Cs2PbClI2Br3 in Fmm2; r²SCAN (remark: doubtful: the cell and its end members may not have kept one structure); excess enthalpy over a mechanical mixture of I4mm Cs2PbClBr5 and I4mm Cs2PbClI5 2.529 meV/atom